First-principles data

| formula | space group | system | theory | remark | result | expt. |
|---|---|---|---|---|---|---|
| tetragonal Ti$_{2}$GeH | #140 | - | isotropic Eliashberg theory in r2SCAN | - | T$_{c}$ from the isotropic Eliashberg equations using r2SCAN with any SOC correction applied 0.0 K | - |
| rhombohedral In$_{4}$CdAs$_{4}$Se | #160 | - | hybrid DFT (HSE06) | - | computed band gap E$_{g}$ 0.44 eV | - |
| tetragonal Al$_{8}$Cu$_{4}$Tb | #139 | - | DFT (r2SCAN) | 4f moments left out | net magnetic moment μ 0.00 Bohr magnetons per atom | - |
| Ni4DySi(130) | Cmmm | no spin | DFT (r2SCAN) | - | E$_{surf}$ 2.11 J/m^2 | - |
| Ca2Pt6As3 | P-62m | (21-30) surface | DFT (r2SCAN) | - | E$_{surf}$ 1.03 J/m^2 | - |
| trigonal Ir$_{2}$CaSr$_{3}$O$_{9}$ | #164 | (10-11) surface | DFT (r2SCAN) | perhaps lowered by a distortion | E$_{surf}$ 1.17 J/m^2 | - |
| Hg4In5Te | C2/m | (20-3) surface | r2SCAN+rVV10 | - | E$_{surf}$ 0.50 J/m^2 | - |
| Sr5Si7 | P-62m | - | r2SCAN+rVV10 | - | bulk modulus 55 GPa | - |
| monoclinic Zr$_{8}$O$_{3}$N | #10 | (021) surface | DFT (r2SCAN) | - | E$_{surf}$ 1.90 J/m^2 | - |
| orthorhombic Pd$_{4}$Sr$_{3}$As$_{4}$ | #71 | - | DFT (r2SCAN) | - | formation energy from the elements -0.98 eV/atom | - |
| cubic Al$_{3}$CuNb$_{2}$ | #212 | - | DFT (r2SCAN) | - | cell volume per atom 15.1 Å^3/atom | - |
| tetragonal AlBeTa$_{4}$ | #124 | (210) surface | DFT (r2SCAN) | - | E$_{surf}$ 2.97 J/m^2 | - |
| Mg3CdO4 | Cm | - | DFT (r2SCAN) | - | ρ 4.02 g/cm³; energy above the convex hull of competing phases 133 meV per atom; cohesion energy 4.61 eV/atom | - |
| monoclinic InAu$_{3}$Ag$_{6}$ | #11 | - | DFT (r2SCAN) | - | cell volume per atom 17.8 Å^3/atom | - |
| tetragonal AuI | #138 | - | r2SCAN+rVV10 | - | formation energy from the elements -0.03 eV/atom | formation enthalpy 0 eV/atom (298 K) |
| monoclinic RhZnLa$_{2}$O$_{6}$ | #14 | - | DFT (r2SCAN) | - | formation energy from the elements -2.51 eV/atom | - |
| trigonal Al$_{2}$Mg$_{2}$Se$_{4}$S | #156 | - | rev-vdW-DF2 | - | formation energy from the elements -1.12 eV/atom | - |
| orthorhombic GaNi$_{2}$Dy | #33 | spin-orbit: if heavy | DFT (r2SCAN) | - | phonon-limited resistivity at 300 K along the most conductive direction (r2SCAN, with any spin-orbit correction) 72.21 μΩ·cm; resistivity anisotropy ρ$_{max}$/ρ$_{min}$ (r2SCAN, with any spin-orbit correction) 2.00; Ziman resistivity ρ$_{e}$-ph at T = 77 K (r²SCAN plus SOC correction, if any) 17.92 μΩ·cm; temperature coefficient of the phonon-limited resistivity at 300 K (r2SCAN, with any spin-orbit correction) 0.355 % per K; r2SCAN Drude scattering time τ of electrons at 300 K, including any SOC correction 8.8 fs; Drude plasma frequency calculated with r2SCAN 2.34 eV | - |
| triclinic Mo$_{3}$MgS$_{4}$ | #2 | (010) surface | r2SCAN+rVV10 | - | E$_{surf}$ 0.55 J/m^2 | - |
| trigonal In$_{3}$Rh$_{2}$ | #164 | - | DFT (r2SCAN) | - | rigidity modulus 47 GPa; Young's modulus E 126 GPa | - |
| tetragonal CdCu$_{2}$GeTe$_{4}$ | #121 | - | hybrid DFT (HSE06) | - | formation energy from the elements -0.30 eV/atom | - |
| orthorhombic Ta$_{4}$SiC$_{2}$ | #63 | - | Ziman's formula (on r2SCAN's electron-phonon coupling, with PBEsol's spin-orbit correction) | - | phonon-limited temperature coefficient of resistivity α (300 K) 0.388 % per K | - |
| hexagonal Ru$_{2}$B$_{3}$ | #194 | (11-22) surface | DFT (r2SCAN) | - | E$_{surf}$ 2.97 J/m^2 | - |
| orthorhombic SnCu$_{2}$Te$_{2}$S | #44 | - | DFT (r2SCAN) | - | ρ 5.76 g/cm³; energy above the convex hull of competing phases 42 meV per atom; cohesion energy 3.32 eV/atom; electronic density of states at the Fermi level N(E$_{F}$) 0.17 per eV per atom | - |